First-principles data

HSE06 on r2SCAN geometries run on amorphous InGaZnO4 (cooled at 270 K/ps), O vacancy (charge +1; the missing O was bonded to 1 In, 1 Ga and 1 Zn; nearest metals Zn at 1.7 Å, Ga at 2.1 Å, In at 2.5 Å, Ga at 3.2 Å and Ga at 3.5 Å) (remark: not checked against measurements; a learned potential made the glass; this form is never the stable one in HSE06) finished: standard deviation of the whole ESR pattern from In, Ga and H hyperfine splittings = 45.7 mT, standard deviation of the whole ESR pattern from In, Ga and H hyperfine splittings (without the nucleus that adds most) = 13.2 mT, participation ratio of the spin (as a share of a cell of about 170 atoms) = 0.047